Simulation summary

dielectric-dependent range-separated hybrid r2SCAN gives rhenium atom replacing molybdenum in a free-standing 2H-MoTe2 monolayer a favored charge state with the Fermi energy at the gap centre of 1 e, a most positive stable charge state of 1 e and a q_min (stable charge states) of -1 e.